vanadium–cadmium neutral-atom pair in isolation, most stable electronic state found by scalar-relativistic r2SCAN -> energy separation of the two lowest-lying electronic configurations found at an internuclear distance of 0.25 Å 0.78 eV, energy separation of the two lowest-lying electronic configurations found at an internuclear distance of 0.35 Å 0.95 eV, energy separation of the two lowest-lying electronic configurations found at an internuclear distance of 0.45 Å 0.79 eV, energy separation of the two lowest-lying electronic configurations found at an internuclear distance of 0.5 Å 0.62 eV, energy separation of the two lowest-lying electronic configurations found at an internuclear distance of 0.6 Å 0.01 eV, energy separation of the two lowest-lying electronic configurations found at an internuclear distance of 0.7 Å 0.38 eV
CH2CNCH2* → CH2NCCH* + H* on Ni/Si-terminated NiSi(111) by optB88-vdW//rev-vdW-DF2 (remark: the same calculation in rev-vdW-DF2 missed its lab check; the surface itself rearranges) -> reaction barrier measured from the adsorbed reactant 1.06 eV
clean TiN(100) surface, reaction Hf(OiPr)4 → C12H27HfO4* + H* (by C-H scission, on the surface's metal atoms; Hf(OiPr)4 = tetraisopropoxohafnium), simulation cell cross-section 1.78 nm² by r2SCAN+rVV10 (remark: not checked against measurements) -> adsorbed-product state energy with respect to the isolated reactants -3.34 eV
Ga/Cl co-substituted anatase TiO2 with 1 Ga on the Ti sublattice and 1 Cl on the O sublattice per 16 f.u., energetically preferred among sampled configurations, mechanically free, P1 structure, axes a ≤ b of the anatase parent cell by DFT-LDA (remark: not checked against measurements) -> lattice parameter along the a axis 3.730 Å, cell length b 3.769 Å, c 9.619 Å, Vf.u. 33.81 Å3, largest absolute difference between a cell angle and 90° 0.4 deg
unsupported 2-cation-layer HfO2 (001) slab cleaved from the tetragonal P42/nmc phase, 2 adsorbed H2O per face per 25 Å² surface unit cell, indices based on a 3.6 × 3.6 × 5.2 Å unit cell by r2SCAN+rVV10 (remark: not checked against measurements; the film left that phase as it relaxed, and what it became depends on the search) -> interlayer relaxation between cation layers 1 and 2 relative to the bulk (numbered from the surface, averaged over both faces) -1.9 %
CH3CCH on Ru(10-15) by r2SCAN+rVV10//rev-vdW-DF2 (remark: the same calculation in rev-vdW-DF2 missed its lab check) -> adsorption energy E_ads (negative = bound) -3.56 eV, ΔE_form (ref. CH4(g) and H2(g)) 1.75 eV
gaseous Mo(C2H4), name: (ethylene)molybdenum by binary-encounter-Bethe (BEB) theory on Hartree-Fock orbitals with an ωB97M-V threshold (remark: not checked against measurements; Hartree-Fock's electronic state may differ from DFT's) -> total cross section for ionization by electron impact at 50 eV 12.1 Å², total cross section for ionization by electron impact at 70 eV 12.3 Å², total cross section for ionization by electron impact at 100 eV 11.7 Å², total cross section for ionization by electron impact at 200 eV 9.06 Å², total cross section for ionization by electron impact at 500 eV 5.24 Å², total cross section for ionization by electron impact at 1000 eV 3.16 Å²
HfO2 (Pca2₁) doped with Ti at 6.25% of the cation sublattice, (001) film, 0% biaxial strain, one Hf30Ti2O64 SQS by r2SCAN+rVV10 -> effective coordination number of Ti 6.0, mean bond length at Ti sites 2.021 Å, effective coordination number of Hf 6.8, mean bond length at Hf sites 2.129 Å, effective coordination number of O 3.4, mean bond length at O sites 2.120 Å
unsupported 7-cation-layer ZrO2 (010) slab cleaved from the monoclinic P21/c phase, clean surface by LDA on r2SCAN+rVV10 geometries (remark: not checked against measurements) -> surface formation energy (mean of both faces) 1.60 J m⁻², energy difference E − Em (m: bulk monoclinic P21/c phase) 382.9 meV per cation, absolute vacuum-level difference between the two surfaces 0.00 eV
model SiOCH: methylated a-SiO2, 2.8 Si-CH3 nm⁻², 1.4 OH nm⁻², reaction O-H* + Si2H6 → O-SiH3* + SiH4, 1.45 nm² supercell, gas pressure 10 Pa by transition-state theory on r2SCAN+rVV10 (remark: this method missed its lab check on sticking probabilities; one patch of a glass that a learned potential made; the slab may have a lower form; with estimated vibrations) -> log10 of the forward prefactor in s⁻¹ at 250 °C, with the adsorbed state as the initial state 11.6, decadic logarithm of the rate coefficient in s⁻¹ for reaction out of the adsorbed state at 250 °C -4.8
w-aluminium nitride, nickel at an interstitial site, defect density 1e20 cm-3, +2 charge state, 2 unpaired spins, electron-phonon scattering not included by HSE06 (partly with r2SCAN force constants) + T-matrix and Boltzmann transport (remark: the same calculation in r2SCAN missed its lab check on dopants that give free carriers; the defect's scattering is probably a little low; leaves out scattering by the defect's spin or reorientation) -> lattice thermal conductivity perpendicular to the c axis at 300 K 157 W m-1 K-1, κL ∥ c at 300 K 146 W m-1 K-1
transition state of the gas-phase reaction HfCpCl3 + HOSiH2OSiH2OH → Hf(OSiH2OSiH2OH)CpCl2 + HCl, singlet path; second reactant: a molecular model of a pair of neighbouring silanols; surface modeled: silica by ωB97X-D3(BJ) (remark: another of the model's groups binds in the highest saddle, which may lie too low) -> r_Hf–Cl (breaking bond) 2.91 Å, bond order (Mayer) of the Hf–Cl bond undergoing cleavage 0.40, r_H–O (breaking bond) 1.59 Å, bond order (Mayer) of the H–O bond undergoing cleavage 0.12, length of the developing hafnium–oxygen bond 2.07 Å, Mayer bond order (MBO) of the Hf–O bond being formed 0.69